Simulation summary

Calculations on Re<sub>7</sub>U<sub>4</sub>Si<sub>6</sub> (Im-3m) with DFT-r2SCAN yield an rms atomic displacement of uranium per Cartesian direction at 0 K of 0.027 Å, an rms atomic displacement of rhenium per Cartesian direction at 0 K of 0.026 Å and an rms atomic displacement of silicon per Cartesian direction at 0 K of 0.044 Å. Calculations on In<sub>2</sub>CuAgSe<sub>4</sub> (I-4) with r2SCAN+rVV10 yield a per cent change in a-axis length for a unit-cell volume change of 1 per cent of 0.35 and a linear strain along c (%) per 1% increase in volume of 0.29. With r2SCAN+rVV10, we obtain for MnBi<sub>3</sub>Ag<sub>3</sub>Se<sub>8</sub> (R-3m) (at 300 K) a median mean free path of heat-carrying phonons of 4.7 nm, a median group velocity of heat-carrying phonons of 1.4 km/s and a median lifetime of heat-carrying phonons of 3.2 ps. Calculations on BiAgBa<sub>3</sub>O<sub>6</sub> (R-3c) with DFT-r2SCAN yield a r.m.s. amplitude of thermal vibration of O along the c-axis at T = 298 K of 0.107 Å and a square root of the mean-square displacement (MSD) of O along an axis normal to c at 298 K of 0.109 Å.